* rutile SnO₂ (space group No. 136), Nb–Zn defect pair (NbSn–ZnSn), charge +1, spin 1, about C1 symmetry, nucleus: Nb with 6 O at 1.83 to 2.10 Å, part of the defect, 4.89 Å from the atom with the most spin: PBEsol on HSE06 geometries (remark: transition-metal guests' couplings missed their lab check; not a gapped ground state in this method) isotropic hyperfine parameter a(⁹³Nb) -1.30 MHz, anisotropic hyperfine constant b of ⁹³Nb (A∥ = a + 2b) 0.13 MHz
* monoclinic HfO₂, Nb on the Hf site (NbHf), charge 0, spin 1/2, about C1 symmetry, nucleus: Nb with 7 O at 2.00 to 2.26 Å, part of the defect and with the most spin: PBEsol on HSE06 geometries (remark: transition-metal guests' couplings missed their lab check; much of the isotropic part may be the PAW potential's error; the PAW potential put a test molecule's isotropic part far off; the orbital term is left out, and may be large) isotropic hyperfine parameter a(⁹³Nb) -135 MHz